DFT results

Crystal & Symmetry & Method & Mean density of states in a window of roughly ±0.2 eV centred on E_F [states/eV per atom] \\
\hline
Ti₃S₂Se₂Te₂ & P3m1 & r2SCAN+D3(BJ) & 0.331 \\